Simulation summary

(111)-oriented germanium in which every top surface atom carries one H atom, etch step (*Ge)3GeH + HF(g) + HF(g) → (*Ge)3GeF + HF(g) + H2(g) (HF replacing H, with a second HF as the proton's relay), 1.25 nm² surface cell; r2SCAN+rVV10; Ge-F distance at the transition state (a bond that the reaction forms): 2.31 Å; F-H distance at the transition state (a bond that the reaction forms): 1.11 Å; H-H distance at the transition state (a bond that the reaction forms): 0.86 Å; F-H distance at the transition state (a bond that the reaction breaks, shorter of two): 1.17 Å; F-H distance at the transition state (a bond that the reaction breaks, longer of two): 1.41 Å; germanium–hydrogen separation in the transition state for the bond that breaks: 1.87 Å
(111)-oriented silicon in which every top surface atom carries one H atom, etch step (*Si)GeF3 + HF(g) → *SiH + GeF4(g) (HF breaking the last Ge-Si back bond), 1.15 nm² surface cell; r2SCAN+rVV10; Ge-F distance at the transition state (a bond that the reaction forms): 1.92 Å; Si-H distance at the transition state (a bond that the reaction forms): 1.72 Å; fluorine–hydrogen separation in the transition state for the bond that breaks: 1.36 Å; germanium–silicon separation in the transition state for the bond that breaks: 2.66 Å; lower-bound value of the transition structure's imaginary frequency: 902 cm-1
Si₀.₅Ge₀.₅(100) 2×1 with a single F bonded to each dimer atom, etch step (*Si)2(*SiF)GeF + F(g) → (*Si)2GeF2 + *SiF• (F• breaking the Ge-Si dimer bond, from the Ge side), four-coordinate germanium site, initial bond distances 1.74 Å to fluorine and 2.40, 2.41 and 2.46 Å to silicon, 1.22 nm² cell; r2SCAN+rVV10 (remark: its electronic state is in doubt; one random arrangement of the alloy); Ge-F separation at the saddle point (bond formed in the reaction): 1.76 Å; germanium-silicon distance in the transition-state geometry, for the bond that breaks: 2.65 Å; lower bound for the TS imaginary mode (magnitude): 70 cm-1